Compound; Space group; System; Functional; Remark; Result
single Ru adatom on Cu(111) with W in a quarter of its top layer; -; -; DFT (PBEsol); "the same calculation in r2SCAN+rVV10 missed its lab check on metal adatoms; the adatom is metastable, as it's lower once it enters or rearranges the surface; the added element's arrangement is assumed"; adsorption energy from the free atom (negative if bound) -6.339 eV
bare molybdenum(110); -; "tetrakis(dimethylamido)hafnium adsorbed on a full inhibitor layer of aniline (bound by aniline → C6H6N* + ½ H2; 2.6 per nm²), A = 1.54 nm², P = 10 Pa"; transition-state theory on optB88-vdW//r²SCAN+rVV10; "not checked against measurements; with estimated vibrations"; log10 of the equilibrium fractional coverage by the intact molecule, ignoring reactions (250 °C) -6.1
La-doped wurtzite AlN with La on 8.33% of cation sites; -; (0001)-oriented film at +1% biaxial strain, single Al44La4N48 special quasirandom structure, monodomain; DFT (PBEsol); not checked against measurements; "elastic constant C11 301 GPa; elastic constant C12 120 GPa; elastic constant C13 106 GPa; elastic constant C33 289 GPa; elastic constant C44 93 GPa"
*SiBrCl2 → *SiCl2 + *Br on t-MoSi2(112) (tetragonal phase, Si-terminated); -; -; r²SCAN+rVV10//rev-vdW-DF2; not checked against measurements; reaction energy (each species adsorbed separately) -0.40 eV
a 3-atom Pd cluster on monolayer h-BN; -; lowest form found, unreacted with the surface; r²SCAN+rVV10; this method missed its lab check; "binding energy per atom against isolated adatoms (positive if bound) 0.61 eV; energy to detach one atom as an isolated adatom 1.30 eV; binding energy per atom against free atoms (positive if bound) 1.90 eV"
polar Pca2₁ orthorhombic ZrO2; -; (001) film, equibiaxial strain 0%, single domain, long axis labelled 1, polarization axis labelled 3 with its sense taken from the fluorite parent; DFT (PBEsol); not checked against measurements; "piezoelectric constant e33 -1.57 C/m²; piezoelectric constant e31 -1.57 C/m²; piezoelectric constant e32 -1.80 C/m²; piezoelectric constant e15 -0.26 C/m²; piezoelectric constant e24 0.78 C/m²"
B impurity in a Σ3 [1-10](112) symmetric tilt boundary of FCC Ir; -; interstitial solute, areal density 1.38 nm⁻²; PBEsol + SOC + Landauer transport; "the same calculation in r2SCAN missed its lab check on pure metals' clean boundaries; may not be converged"; "specific resistance added to the clean boundary's -0.028 fΩ m²; specific resistance 0.573 fΩ m²; mean electron reflection probability 52.2 %; Landauer conductance per area 0.9096 ×10¹⁵ S/m²"
gaseous Ga(CF3)2; -; name: bis(trifluoromethyl)gallium; PBE0-D3(BJ)//ωB97X-D3(BJ); not checked against measurements; "vertical ionization energy 9.07 eV; adiabatic ionization energy 7.87 eV; vertical electron affinity 2.03 eV; adiabatic electron affinity 2.64 eV; anion vertical detachment energy 3.22 eV"
gas-phase dissociation TaMeCl2⁺ → TaCl2 + CH3⁺; -; -; ωB97M-V//ωB97X-D3(BJ); "not checked against measurements; a ground state's spin is unsure"; dissociation energy at 0 K 5.70 eV
Ru; P63/mmc, No. 194; Al solute atom at the (0001) surface, Al substituting for a step-edge Ru atom at the close-packed A step (square microfacet), one per 8.1 Å of step, unreconstructed vicinal (01-19) surface, alternating A and B steps, mean terrace width 10.5 Å; DFT (PBEsol); -; "height above the unrelaxed step edge -0.01 Å; offset from the unrelaxed step edge towards the lower terrace -0.11 Å; shortest Al-Ru distance 2.62 Å"
InP; -; Ir at the In position, total spin moment of 1 μB in the +1 charge state and 2 μB in the 0 charge state; r2SCAN meta-GGA; "the spin is unsure; such values missed their lab check"; "relaxation energy (charge +1, from the geometry of charge 0) 0.14 eV; Huang Rhys factor (charge +1, from the geometry of charge 0) 9.5; effective phonon energy (charge +1, along the +1/0 configuration coordinate) 13 meV; relaxation energy (charge 0, from the geometry of charge +1) 0.15 eV; Huang Rhys factor (charge 0, from the geometry of charge +1) 9.6; effective phonon energy (charge 0, along the +1/0 configuration coordinate) 13 meV"
pristine α-Al2O3(0001); -; ordered monolayer of the carboxylic acid C9H18O2 (R-COOH → RCOO* + H*, R = octyl, H* on a surface anion), 1-molecule cell, 5.11 molecules/nm²; rev-vdW-DF2; "this kind of calculation missed its lab check; such changes were mostly too negative"; change in work function on coating (the step in the vacuum level, with no band bending) -0.45 eV
zinc blende Si0.5Ge0.5; -; vacancy–B defect pair (V_Ge–B_Si), ordered alloy, total magnetic moment 0 μB for q = -1 and 1 μB for q = -2; r2SCAN meta-GGA; "the same atoms are lower as another defect; the spin is unsure; the pair isn't bound at some charges; one charge would lose its carrier to a band; such values missed their lab check"; relaxation energy (charge -2, from the geometry of charge -1) 0.05 eV
gas-phase dissociative ionization e⁻ + SiMe(NCO) → SiMe + NCO⁺ + 2 e⁻; -; -; B2GP-PLYP-D3(BJ)//ωB97X-D3(BJ); not checked against measurements; thermochemical threshold energy at 0 K 16.62 eV
gaseous Mn(thd)2; -; thd: 2,2,6,6-tetramethyl-3,5-heptanedionato; r²SCAN-D4//PBE0-D3(BJ); -; energy of the quartet relative to the sextet 34.3 kJ/mol
W-site Nb in free-standing 2H-WSe2 single layer; -; -; HSE06 hybrid DFT; -; "most stable charge with Fermi level in mid gap -1 e; highest stable charge 0.00 e; lowest stable charge -1 e"
gaseous InMe2(NEt2); -; name: (diethylamido)dimethylindium; ωB97M-V//ωB97X-D3(BJ); not checked against measurements; "vertical ionization energy 7.33 eV; adiabatic ionization energy 6.74 eV; adiabatic electron affinity 0.32 eV; anion vertical detachment energy 1.11 eV"
CH3NC* → CH3N* + C* on Al-terminated RuAl(100); -; -; optB88-vdW//rev-vdW-DF2; the same calculation in rev-vdW-DF2 missed its lab check; activation barrier from the adsorbed reactant 1.21 eV
reaction [Zn(H2O)6]²⁺ + NO3⁻ ⇌ [Zn(NO3)(H2O)5]⁺ + H2O in aqueous solution; -; ligand, in any protonation state: nitrate; PBE0-D3(BJ)/SMD//B3LYP-D4 with 12 explicit outer waters; "the same calculation in ωB97M-V/SMD missed its lab check; the method's mean absolute error on like measurements is 2.2 log units"; log10 of the binding constant at 25 °C 1.1
the gas-phase reaction Ge2H6 + H2O → GeH2(GeH3)(OH) + H2; -; -; r²SCAN-D4//PBE0-D3(BJ); not checked against measurements; reaction enthalpy at 298 K -4.2 kJ/mol
five-coordinate site of GaF3(01-12); -; reaction Ga* + 3 F* + 3 HCl(g) → Ga vacancy + GaCl3(g) + 3 HF(g) at a top Ga atom (originally bonded to 5 F), surface unit cell of 2.01 nm²; HSE06-D3(BJ)//r²SCAN+rVV10; r2SCAN+rVV10 missed its lab check on which materials etch; overall reaction energy per atom removed 2.89 eV
α-quartz SiO2; -; Cu at an interstitial site, charge +1, atom: Si with 4 O at 1.59 to 1.67 Å, 2.8 Å from the defect; r²SCAN ΔSCF; "such values missed their lab check; the frozen core may make Si's shifts 10 to 20% too large"; "core-level Si 2p binding-energy shift (relative to the perfect crystal) 1.24 eV; initial-state part of the Si 2p shift (relative to the perfect crystal) 1.32 eV; final-state (screening) part of the Si 2p shift (relative to the perfect crystal) -0.08 eV"
intermediate of the gas-phase reaction HfCpCl3 + SiH3OSiOSiH3 → Hf(SiCl(OSiH3)2)CpCl2; -; "singlet, with both the old and the new bonds; second reactant: a molecular model of a twofold Si, which is a silylene; surface modeled: silica"; ωB97X-D3(BJ); -; "entropy at 298 K and 1 bar relative to the separated reactants -227.4 J/(mol K); Hf-O distance (shorter additional bond between the two reactants) 2.25 Å; Hf-O Mayer bond order (shorter additional bond between the two reactants) 0.35; Hf-O distance (longer additional bond between the two reactants) 2.28 Å; Hf-O Mayer bond order (longer additional bond between the two reactants) 0.32; total Hirshfeld charge on the first reactant's atoms 0.04 e"
W(CH3)* → W* + CH3* step on silicon-terminated tetragonal WSi2(112); -; -; harmonic transition-state theory on RPBE//rev-vdW-DF2; "the saddle has no imaginary mode on a rigid slab; an earlier saddle may be higher"; "log10 of the forward rate constant in s⁻¹ (200 °C) 6.5; log10 of the forward rate constant in s⁻¹ (300 °C) 7.4; log10 of the forward rate constant in s⁻¹ (400 °C) 8.0; log10 of the backward rate constant in s⁻¹ (300 °C, per site at unit coverages) 9.2"